Simulation summary

crystal	case	method	remark	elastic constant C11 [GPa]	elastic constant C12 [GPa]	elastic constant C13 [GPa]	elastic constant C33 [GPa]	elastic constant C44 [GPa]
wurtzite GaN with Sc on 25% of the cation sites	(0001) film at -3% biaxial strain, one quasi-random Ga36Sc12N48 cell, single domain	LDA	not checked against measurements	331	174	139	345	64